Calculated properties

Au (Fm-3m), P on Au's site at the intrinsic stacking fault on (111)
functional: PBEsol on rescaled r2SCAN geometries (VASP)
remark: not checked against measurements; a lower structure may be missing
segregation energy at the site closest to the fault plane (negative = bound): -0.057 eV

monoclinic zirconium oxide, Al_Zr-F_O, charge +1, spin 1/2, on the O site with 3 Zr at a mean 2.09 Å, about C1 symmetry, nucleus: O with 3 Zr at 2.05 to 2.17 Å, 2.74 Å from the atom with the most spin
functional: r2SCAN on HSE06 geometries
remark: a lower, rearranged state exists; in a test radical the isotropic part was over 25% off the all-electron value
¹⁷O isotropic hyperfine coupling constant: -9.73 MHz
¹⁷O anisotropic HFCC A_aniso (A∥ = A_iso + 2A_aniso): -10.1 MHz

antiferrodistortive strontium titanium oxide, W_Ti center, charge +1, spin 1/2, about C1 symmetry, nucleus: Ti with 6 O at 1.88 to 2.03 Å, 3.95 Å from the atom with the most spin
functional: HSE06 hybrid DFT
remark: some of the distortion may be the host's own
spin density integrated over the atom's Voronoi cell: 0.061 electrons
Np↑ − Np↓ in the atom's PAW sphere: 0.001 electrons
d contribution to the site's PAW-sphere spin magnetisation: 0.060 electrons

aluminium nitride, Sc_Al-V_N, charge 0, spin 1/2, about Cs symmetry, nucleus: N with 4 Al at 1.88 to 1.90 Å, 4.23 Å from the atom with the most spin, mean of 2 alike
functional: HSE06 hybrid DFT
isotropic hyperfine parameter A_iso of ¹⁴N: 3.32 MHz
¹⁴N anisotropic hyperfine constant b (A∥ = a + 2b): 0.51 MHz
CQ(¹⁴N): 0.26 MHz
EFG asymmetry parameter η: 0.67
spin density integrated over the atom's Voronoi cell: 0.010 electrons
l = 0 projected spin population in the atom's PAW sphere: 0.001 electrons

amorphous In-Zn-O with In:Zn = 1:1, Zn atom (bonded to 4 O at 1.92 to 2.06 Å), pristine structure from quench run 7
functional: r2SCAN with semicore states
remark: such values missed their lab check; a learned potential made the glass
⁶⁷Zn NMR quadrupolar coupling parameter C_Q: 21.8 MHz

TS of the protolysis Ir(OH)₂F₄(g) + H₂O(g) → Ir(OH)₃F₃(g) + HF(g), spin quartet
functional: ωB97X-D3(BJ)
d(H–F) of the forming bond: 2.20 Å
H–F Mayer bond order (forming bond): 0.00

rearranged form of amorphous Si3N4 with F and NH, one impact of a neutral 15 eV Ar atom, incident along the normal, aimed at a point 0.1 Å from the middle of the widest gap between the top atoms, on a line that passes 0.24 Å from H 1.7 Å below the top and 0.37 Å from N 2.5 Å below the top, slab at 0 K, depths below the host's highest atom, negative above it
functional: r2SCAN molecular dynamics
remark: the total energy wasn't well conserved; one trajectory, not a mean; a learned potential made the glass
ΔE_pot at 1.3 fs: -0.04 eV
ΔE_pot at 8.8 fs: 0.01 eV
ΔE_pot at 16.3 fs: 0.88 eV
ΔE_pot at 24.3 fs: 3.69 eV
ΔE_pot at 29.4 fs: 5.32 eV
ΔE_pot at 36.6 fs: 5.35 eV

adsorbate-free Rh(111), Al atom (in CH3Al; bonded to C, and to 3 Rh of the surface) of the adsorbed product of the step AlMe2* → AlMe* + Me* (earlier: AlMe3 monomer dissociates at its bond to Me), adsorption density 1.01 nm⁻²
functional: PBEsol ΔSCF on r2SCAN+rVV10 geometries
remark: its lab check passed, but had no case like this; its calibration, in a metal, may not carry over; the product may have lower forms
BE(Al 2p3/2) relative to the Fermi edge with single-line experimental calibration: 72.24 eV

the reaction Al(MeCp)Cl2* → AlCl2* + (MeCp)* on Al-terminated D023-ZrAl3(110)
functional: RPBE//rev-vdW-DF2
ETS − EIS, with the adsorbed reactant as initial state: 0.42 eV
ETS relative to the gas-phase reactant: -0.59 eV

a (111) superlattice of perovskite BaTiO3 and BaZrO3, 1 and 1 cation planes in turn, stress-free, space group Fm-3m, pseudocubic axes a ≤ b ≤ c
functional: DFT-LDA
remark: not checked against measurements
unit-cell edge length a: 4.040 Å
length of lattice vector b: 4.040 Å
c lattice parameter: 4.040 Å
V/f.u.: 65.93 Å3
mean interoctahedral B–X–B bond angle: 180.0 degrees

reaction SiBr* + H* → HBr* + Si* on Si/Ti-terminated C54-TiSi2(131) (axes a < b < c)
functional: optB88-vdW//rev-vdW-DF2
remark: not checked against measurements
reaction energy relative to isolated adsorbed species, without coadsorbate interactions: 0.32 eV

BAs (space group F-43m) doped with 5.7×10²⁰ cm⁻³ O occupying 1.56% of the As sublattice, neutral dopant superlattice, r2SCAN cell parameters of the undoped host, mm2 (C2v) symmetry at the dopant, SOC excluded
functional: LAK on r2SCAN geometries
remark: not checked against measurements; another form is close in energy, and other methods may prefer it
doping-induced shift of the lowest level of the split valence band edge (majority spin): -0.181 eV
spectral weight carried by the lowest level split from the top of the valence band, for majority spin: 11 %
shift due to doping of the second-lowest majority-spin level arising from the splitting of the valence band maximum (VBM): -0.075 eV
2nd-lowest Ev sublevel spectral weight (majority spin): 58 %
doping-induced shift of the third-lowest level of the split top of the valence band, majority-spin: 0.138 eV
percentage spectral weight of the third-lowest split VBM level, majority-spin channel: 21 %

ZrO₂ (polar orthorhombic Pca2₁) doped with Sc on 12.5% of the cation sublattice and charge-balanced by vacancies on 3.12% of O sites, (001) film biaxially strained by +2%, one Zr₂₈Sc₄O₆₂ SQS, P reversal in 32 f.u., lowest path found, path unconstrained
functional: HSE06 on r2SCAN+rVV10 geometries
remark: the polar phase is strongly distorted
calculated band gap (at the transition state): 5.41 eV

amorphous Ga₂O₃, O atom (bonded to 3 Ga at 1.87 to 1.91 Å) (the lower in coupling of 2 such), pristine structure from quench run 5
functional: LAK on r2SCAN geometries
remark: such values missed their lab check; a learned potential made the glass
C_Q(¹⁷O): 5.22 MHz

wolfram (Im-3m), ordered alloy formed by replacing 1 out of every 16 W atoms with Mg, neutral W₁₅Mg supercell, space group Pm-3m, uniaxial tension along [100], transverse stresses relaxed
functional: r2SCAN meta-GGA
transverse strain ε⊥ orthogonal to [010] and the load under an applied tensile strain of 1%: -0.3 %
transverse strain ε⊥ orthogonal to [010] and the load under an applied tensile strain of 2.5%: -0.7 %
transverse strain ε⊥ orthogonal to [010] and the load under an applied tensile strain of 5%: -1.4 %
transverse strain ε⊥ orthogonal to [010] and the load under an applied tensile strain of 7.5%: -2.1 %
transverse strain ε⊥ orthogonal to [010] and the load under an applied tensile strain of 10%: -2.9 %
transverse strain ε⊥ orthogonal to [010] and the load under an applied tensile strain of 12.5%: -3.7 %

amorphous In-Ga-O with In:Ga = 2:1, O atom (bonded to 3 In and 1 Ga at 1.86 to 2.38 Å), pristine structure from quench run 8
functional: r2SCAN with semicore states
remark: such values missed their lab check; a learned potential made the glass; the sign means little, as η is near 1
C_Q(¹⁷O): -2.24 MHz

Mn substituting for Si at the Σ9 (221)[1-10] symmetric tilt grain boundary of fluorite CoSi₂, solute coverage of 2.36 nm⁻²
functional: PBEsol + Landauer transport
remark: the same calculation in r2SCAN missed its lab check on pure metals' clean boundaries; what a magnetic solute adds depends strongly on the functional; may not be converged
specific resistance, ↑ spin channel only: 5.39 fΩ m²
AR_↓: 5.56 fΩ m²

amorphous multicomponent oxide with In, Ga and Zn cations in a mole ratio of 5:1:3, In atom (bonded to 5 O; to 4 O without the defect; 3.76 Å from the defect) at an O vacancy holding one H (charge -1; as H on metal; the missing O was bonded to 4 In; nearest metals In at 1.8 Å, In at 1.9 Å, In at 2.1 Å, In at 2.8 Å and Ga at 3.7 Å)
functional: HSE06 on r2SCAN geometries
remark: such values missed their lab check, which had only other elements; a learned potential made the glass; it may ionize in a larger cell; metals trap two of the electrons, and in HSE06 such forms are almost never as stable as charge +1
¹¹⁵In quadrupolar coupling constant C_Q: 210 MHz

regular Ge-Ge bond with added NH near the interface of nitrided GeO2 on Ge(001), distance from interface 2 into the Ge: 1.1 Å
functional: HISS
remark: one site in one model; a lower structure may be missing; its rebonding leaves an atom further out short of a bond; not checked against measurements
binding energy (positive if bound) relative to a free NH radical, charge +2 before and after: 3.67 eV

clean bixbyite-type In₂O₃(111), etch step Cl2(g) → Cl (on 1 In and 1 O) + Cl (on 2 In), with the surface's In-O parted (Cl2 breaking its Cl-Cl bond), computational cell spanning 1.78 nm² in the surface plane
functional: r2SCAN+rVV10
TS bond distance of the Cl–Cl bond cleaved in the reaction: 2.35 Å

amorphous In-Ga-O with In:Ga = 1:5, Ga atom (bonded to 4 O; to 5 O without the defect; 2.90 Å from the defect) at interstitial H (charge -1; as H on metal; nearest metals In at 1.7 Å, Ga at 2.3 Å, Ga at 2.7 Å, Ga at 2.9 Å and Ga at 3.0 Å)
functional: LAK on r2SCAN geometries
remark: such values missed their lab check; a learned potential made the glass; usually not the lowest form at this charge; includes a lasting rearrangement of the glass
⁷¹Ga quadrupolar coupling constant C_Q: -16.4 MHz

reaction Ir(EtCp)(cod)* + O* → Ir(EtCp)* + cyclo[CH(O)CH2CH2CHCHCH2CH2CH]* on Ir(111) precovered with 5.0 O per nm², 1.61 nm² cell, cod: 1,5-cyclooctadiene
functional: RPBE//rev-vdW-DF2
remark: DFT didn't follow the whole path
activation energy relative to the separately adsorbed reactants: 2.47 eV

amorphous multicomponent oxide with In, Ga and Zn cations in a mole ratio of 2:1:2, O atom (bonded to 3 In and 1 Zn; 3.50 Å from the defect) at an O vacancy (charge 0; the missing O was bonded to 2 In and 2 Ga; nearest metals In at 1.9 Å, Ga at 2.1 Å, Ga at 2.2 Å, In at 2.4 Å and Zn at 2.9 Å)
functional: r2SCAN meta-GGA
remark: such values missed their lab check; a learned potential made the glass; it may ionize in a larger cell
C_Q(¹⁷O): -3.59 MHz
EFG asymmetry parameter η: 0.79

rutile titanium(IV) oxide (P4₂/mnm), Os_Ti center, total magnetic moment 2 μB for q = 0 and 1 μB for q = -1
functional: HSE06 hybrid DFT
remark: the carrier changes its orbital on the way; depends on the cell's size; from an extrapolated curve; such barriers missed their lab check, and real ones can be far lower
classical activation energy for electron capture at charge 0, from the CC diagram: 0.00 eV